Q: What does PET-OMat-S (machine-learned potential) give for the (11-20) surface of ordered Cd0.5Hg0.5S in R3m, no. 160 (film 10.5 angstroms in thickness)?
A: The surface energy is 0.26 J/m².

Q: What does DFT-PBE give for the (010) surface of PtNiGe2 in Pmc21, no. 26 (film 12.1 angstroms in thickness)?
A: The surface energy is 1.56 J/m².

Q: What does DFT-PBEsol give for the (100) surface of ScAu2 in I4/mmm (3.5 Å film)?
A: The surface energy is 1.70 J/m².

Task: estimate the DFT-PBEsol result for the (100) surface of Na3LiAgCl3Br2 in Imm2, no. 44 (film 4.0 angstroms in thickness).
Answer: surface energy 0.20 J/m²

As measured, the (001) surface of KCl (Fm-3m) has a surface energy of 0.11 J/m² (single crystal, (001) face, 298 K, in air, cleavage).
Task: estimate the DFT-PBEsol result for the (001) surface of rock-salt KCl (film 6.2 angstroms in thickness).
Answer: surface energy 0.13 J/m²

Q: What does DFT-PBEsol give for the (110) surface of zinc-blende GaSb in F-43m (17.6 Å film) (remark: doubtful: it includes the strain energy of another functional's geometry)?
A: The surface energy is 0.56 J/m².

Task: estimate the PET-MAD-S 1.6 (machine-learned potential) result for the (11-20) surface of GaAl2As2P in P3m1, no. 156 (film 5.9 angstroms in thickness).
Answer: surface energy 0.88 J/m²

Task: estimate the SevenNet-0 (machine-learned potential) result for the (100) surface of TiSiO4 in Cmmm, no. 65 (film 12.5 angstroms in thickness).
Answer: surface energy 0.59 J/m²

Task: estimate the DFT-PBEsol result for the (100) surface of CrCS in Pmn21, no. 31 (film 7.2 angstroms in thickness) (remark: doubtful).
Answer: surface energy 1.05 J/m²

Task: estimate the DFT-r2SCAN result for the (10-10) surface of Cs2MgCdBr6 in P-3m1, no. 164 (film 19.7 angstroms in thickness).
Answer: surface energy 0.10 J/m²

Task: estimate the DFT-PBEsol result for the (11-20) surface of SnGe4STe4 in R3m (4.2 Å film).
Answer: surface energy 0.27 J/m²

Task: estimate the DFT-PBE result for the (11-20) surface of ScZnInO4 in R3m (8.6 Å film).
Answer: surface energy 0.99 J/m²

Q: What does revPBE give for the (10-10) surface of CoAl in R-3m, no. 166 (film 4.6 angstroms in thickness) (remark: doubtful: it includes the strain energy of another functional's geometry)?
A: The surface energy is 1.60 J/m².

Task: estimate the SevenNet-0 (machine-learned potential) result for the (100) surface of YNbO4 in P21, no. 4 (film 5.1 angstroms in thickness).
Answer: surface energy 0.78 J/m²

Q: What does DFT-r2SCAN give for the (11-20) surface of ZrMoN2 in P-6m2 (6.0 Å film)?
A: The surface energy is 1.87 J/m².

Q: What does DFT-PBE give for the (010) surface of TaW in Cmmm, no. 65 (film 18.5 angstroms in thickness)?
A: The surface energy is 2.73 J/m².